Ac4OsCI2 (P-3m1), (0001) surface
functional: r2SCAN meta-GGA
surface energy γ: 0.30 J/m²

TaMo$_3$ (Fm$\bar{3}$m), spin-orbit: if heavy
functional: the Boltzmann equation for a metal (on r2SCAN's electron-phonon coupling, with PBEsol's spin-orbit correction)
phonon-limited electrical resistivity at 300 K (r2SCAN, including any spin-orbit correction): 6.33 μΩ cm
minimum over directions of the phonon-limited resistivity ρ at 300 K (r2SCAN, with SOC correction if any): 6.33 μΩ cm
ρ$_{max}$/ρ$_{min}$ over directions (r2SCAN, SOC-corrected where applicable): 1.00
electron MFP at 300 K (r²SCAN, incl. SOC correction if any): 14.4 nm
τ$_{Drude}$ (300 K, r2SCAN, SOC-corrected where applicable): 15.3 fs
300 K resistivity of 8-nm-wide square nanowires from r2SCAN, corrected for spin-orbit interaction where applicable: 17.4 μΩ cm

IrPtP$_4$ (Pbca), (100) slab
functional: r2SCAN meta-GGA
valence band maximum below the vacuum level: 5.56 eV

InPSe2S2 (P-4)
functional: r2SCAN+rVV10
net magnetization: 0.00 Bohr magnetons per atom

AuSi$_2$P$_3$ (Cmc2$_1$)
functional: HSEsol
calculated direct band gap: 1.70 eV
calculated E$_g$ (with SOC): 1.36 eV
density ρ: 5.14 g cm⁻³
E$_{hull}$ (compound itself excluded from the hull): 12 meV atom⁻¹

Be$_3$CoS$_4$ (P3m1)
functional: Boltzmann equation in r2SCAN
remark: without scattering by spins
κ$_L$ anisotropy (max/min) at 300 K from the r²SCAN phonon BTE: 3.12
κ$_{lat}$ along the lowest-conductivity axis (T = 300 K, r²SCAN): 15.9 W m⁻¹ K⁻¹
directionally averaged lattice thermal conductivity κ$_L$ at 300 K from the r2SCAN phonon BTE: 38.38 W m⁻¹ K⁻¹

Na3Ag2AuS3 (Cmcm)
functional: r2SCANh, of the electrons alone, at long wavelengths
n$_{max}$ − n$_{min}$: 0.637
n: 1.956

ErFeC (P4$_2$/mmc), (001) slab
functional: r2SCAN meta-GGA
electron work function: 2.78 eV